Simulation summary

| compound | case | method | remark | result |
|---|---|---|---|---|
| F adsorbed on clean Cu(110), coverage 1.4 nm⁻² | reaction 1/2 F2(g) → F(surface), periodic surface cell, 0.72 nm² in area | rev-vdW-DF2//r2SCAN+rVV10 | r2SCAN+rVV10 missed its lab check | average reaction energy from zero to this coverage -3.14 eV |
| O adsorbed on clean Ru(10-10), coverage 17.4 nm⁻² | reaction 1/2 O2(g) → O(surface), periodic surface cell, 0.92 nm² in area | rev-vdW-DF2//r2SCAN+rVV10 | r2SCAN+rVV10 missed its lab check; a rebuilt layer, which a real surface needn't reach; r2SCAN+rVV10's magnetism here may be an artefact | average reaction energy from zero to this coverage -2.09 eV; avg. reaction energy, initial coverage 13.1 nm⁻², final coverage as stated -1.17 eV |